Calculated properties

AlGeO3 (P-31m) by vdW-DF -> hole mass (harmonic mean over directions) 0.679 m_e